Calculated properties

| formula | case | theory | remark | transition level above valence band of orthorhombic Hf0.5Zr0.5O2 (+1/0) [eV] | transition level above valence band of orthorhombic Hf0.5Zr0.5O2 (0/-1) [eV] |
|---|---|---|---|---|---|
| interstitial H near the orthorhombic Hf0.5Zr0.5O2(100)/amorphous SiO2 interface | 0.9 Å from interface 1 in a-SiO2, bonded to 1 O for q = +1 and to 1 Si for q = -1 | HISS | one site in one model; a metastable level in HSE06; the H stays a proton, with its electrons on the stack's own atoms; the same calculation in HSE06 missed its lab check | 6.23 | 3.23 |